Calculated properties

- Cu3AsO4 in #121: r2SCAN atomic volume 12.0 Å3/atom